Computed values

compound & symmetry & case & functional & result \\
\hline
SrNb₂S₄ (strontium niobium sulfide) & Pbcm, orthorhombic & - & r²SCAN & bulk over shear modulus 1.86; longitudinal sound speed 5.64 km/s; transverse sound speed 3.15 km/s; mean sound speed 3.51 km/s; Debye temperature 378 K; minimum lattice thermal conductivity 0.87 W/(m K) \\
YRuAl4 & Pmma & - & r²SCAN & field gradient Vzz (Y) 5.94 ×10²¹ V/m²; field gradient's asymmetry (Y) 0.83; field gradient Vzz (Ru) -2.45 ×10²¹ V/m²; field gradient's asymmetry (Ru) 0.15; quadrupole coupling size (Ru) 27.2 MHz; highest NQR line (Ru) 8.14 MHz \\
La-Sc-Sn compound La₂ScSn & P4/mmm, tetragonal & - & r²SCAN & states at the Fermi level 1.22 per eV per atom \\
Ca3Y3ScS8 & R-3m & - & r²SCAN & mean Bader charge (Ca) 1.47 e; mean Bader charge (Y) 1.91 e; mean Bader charge (Sc) 1.82 e; mean Bader charge (S) -1.50 e \\
InWO₄ (indium tungsten oxide) & Cmmm, orthorhombic & - & HSE06 & theoretical least direct gap 2.13 eV \\
BaTi₄Te₈ (barium titanium telluride) & R3̄m, rhombohedral & - & r²SCAN+rVV10 & plasma frequency 1.57 eV; rms Fermi velocity 2.28 ×10⁵ m/s; resistivity times mean free path 54.9 ×10⁻¹⁶ Ω m²; lowest plasma frequency 0.28 eV; highest plasma frequency 1.92 eV; resistivity times mean free path along best axis 37.4 ×10⁻¹⁶ Ω m² \\
Cu-Al compound Cu₆Al & R3̄, rhombohedral & - & r²SCAN & volume 11.9 Å³ per atom \\
EuAg2SnSe4 & I222 & - & r²SCAN+rVV10 & electrons per atom (filled shells, Ag 4d) 9.8; band centre from the valence band top (filled shells, Ag 4d) -4.67 eV; electrons per atom (filled shells, Eu 5d) 1.2; electrons per atom (filled shells, Eu 4f) 7.0; band centre from the valence band top (filled shells, Eu 4f) -0.24 eV; electrons per atom (filled shells, Sn 5s) 1.3 \\
CuICl₂ & P1̄, triclinic & - & HSE06 & theoretical band gap 0.00 eV \\
Eu-Au-Al compound EuAuAl & Pnma, orthorhombic & 151Eu Mössbauer spectroscopy & r²SCAN & isomer shift against EuF3 (Eu) -7.1 mm/s; quadrupole coupling (Eu) 12.42 mm/s; field gradient Vzz (Eu) 9.89 ×10²¹ V/m²; field gradient's asymmetry (Eu) 0.36 \\
Ba₂AlO₃F & P4/nmm, tetragonal & - & r²SCAN & bulk modulus 98 GPa \\
Sc-Rh-In compound Sc₂Rh₃In & P4/mmm, tetragonal & - & r²SCAN & states at the Fermi level per eV per atom of its element (Sc 3d) 0.28; states at the Fermi level per eV per atom of its element (Rh 4d) 0.26; states at the Fermi level per eV per atom of its element (In 5s) 0.020; states at the Fermi level per eV per atom of its element (In 5p) 0.19 \\
Zr4In3 & P6/mmm & - & r²SCAN & formation energy -0.39 eV per atom \\
LaZnC (lanthanum zinc carbide) & C2/m, monoclinic & - & r²SCAN & net magnetic moment 0.07 μB per atom \\
TlScSeS & R3m & - & r²SCAN+rVV10 shifted to the HSE06 gap & refractive index at 589 nm (across c) 3.09; refractive index at 589 nm (along c) 3.30 \\
Rb₂Cu₃PdF₁₂ (rubidium copper palladium fluoride) & R3̄m, rhombohedral & - & r²SCAN & distance to the next valence band of its spin 0.00 eV \\
LiY₂Si₂ (lithium yttrium silicide) & P4/mbm, tetragonal & - & r²SCAN & density 3.71 g/cm³ \\
Sr₃Al₂TiO₈ (strontium aluminum titanium oxide) & P3̄m1, trigonal & - & r²SCAN & electron density of states mass 12 m_e; effective density of conduction states at 300 K 1e+21 per cm³; distance to the next conduction band 0.00 eV; hole mass 4.7 m_e; hole density of states mass 6.9 m_e; effective density of valence states at 300 K 4.6e+20 per cm³ \\
Ba-Ag-Zn-In compound Ba₂Ag₃Zn₄In & P4̄m2, tetragonal & - & r²SCAN & permittivity at 633 nm (ε1) -14; permittivity at 633 nm (ε2) 14 \\
Rb₂Ca₂O₃ (rubidium calcium oxide) & P2₁/c, monoclinic & - & r²SCAN & energy above hull 65 meV/atom; cohesive energy 4.26 eV/atom; density 3.43 g/cm³ \\
ZnNi₃B₄O₁₀ & P1, triclinic & - & r²SCAN+U & distance to the next valence band of its spin 0.02 eV \\
ScMg2Pd9 & P4/mmm & - & r²SCAN & elastic constant (C11) 174 GPa; elastic constant (C12) 134 GPa; elastic constant (C13) 133 GPa; elastic constant (C33) 175 GPa; elastic constant (C44) 74.3 GPa; elastic constant (C66) 73.1 GPa \\
Na₂Y₂HfSe₆ (sodium yttrium hafnium selenide) & C2/m, monoclinic & - & r²SCAN+rVV10 & formation energy -1.85 eV per atom \\
Cs₂AcPu₃O₁₂ (cesium actinium plutonium oxide) & C2/m, monoclinic & - & r²SCAN+U & theoretical least direct gap 1.22 eV; theoretical band gap with spin-orbit coupling 0.97 eV \\